DFT results

Compound & Case & Functional & Remark & Fracture-surface segregation energy of a substitutional solute relative to bulk TiSi2, solute on the TiSi2 side (negative if bound) [eV] \\
\hline
Al replacing Si at the coherent interface between C54-TiSi2(001) and O-terminated α-quartz SiO2(0001) & one solute in every 0.59 nm², 1:1 surface cells coincident, 0.1° twist, SiO2 lattice strained by -2.9% and -3.4%, axes ordered from a (shortest) to c (longest) & r²SCAN & not checked against measurements; an idealized interface, with no sites tried inside the SiO2; the host has moments that may be an artifact; the conductor would break within itself first; the fracture surfaces are metastable; the bare oxygen-rich face may have a lower form & -0.47 \\